Computed values

Q: What does HSE06+D3 give for nitrogen trifluoride [#198]?
A: The calculated band gap is 9.42 eV.

Task: estimate the DFT-PBEsol result for Ti2Nb2W3Si4N13 [#156].
Answer: calculated band gap 0.00 eV

Task: estimate the DFT-r2SCAN result for AgCuB2Se4 [#17].
Answer: calculated band gap 1.76 eV

Q: What does DFT-r2SCAN give for MnAlSi [#129]?
A: The calculated band gap is 0.00 eV.

Task: estimate the DFT-r2SCAN result for BiRe2O6 [#15].
Answer: calculated band gap 0.00 eV

Task: estimate the DFT-HSE06 result for tetragonal aluminum sulfide.
Answer: calculated band gap 2.60 eV
When Al2S3 (P61) is measured, the band gap is 4.1 eV.

Task: estimate the DFT-HSE06 result for V2Rh2Ge9 [#44].
Answer: calculated band gap 0.68 eV

Task: estimate the evGW0 result for BeGeB2P4 [#82].
Answer: calculated band gap 1.41 eV

Task: estimate the DFT-PBEsol result for K5Li2Sr2Te3 [#164].
Answer: calculated band gap 0.00 eV

Task: estimate the DFT-HSE06 result for Rb2O2 [Immm].
Answer: calculated band gap 3.39 eV

Task: estimate the G0W0 with spin-orbit coupling result for Ge2ON2 [Imm2].
Answer: calculated band gap 4.85 eV

Q: What does DFT-r2SCAN give for Sc2ZrTe2 [#139]?
A: The calculated band gap is 0.00 eV.

Task: estimate the DFT-r2SCAN result for In7Se2S6 [Fm-3m].
Answer: calculated band gap 0.00 eV

Q: What does DFT-HSE06 give for NaErO2 [#166] (remark: 4f levels left out)?
A: The calculated band gap is 5.89 eV.

Q: What does HSE06+D3 give for Cu4Ge2HI4Br [#164]?
A: The calculated band gap is 1.34 eV.

Q: What does DFT-r2SCAN give for LiMgGa [#62]?
A: The calculated band gap is 0.00 eV.